DFT results

gas-phase reaction Al(N(CH3)2)(CH3)2 → Al(CH3)2 + N(CH3)2 | CCSD(T)//PBE0-D3(BJ) (remark: not checked against measurements) | reaction enthalpy at 298 K 404.0 kJ/mol
gas-phase reaction MoOF → MoF + O | CCSD(T)//PBE0-D3(BJ) (remark: not checked against measurements) | reaction enthalpy at 298 K 638.5 kJ/mol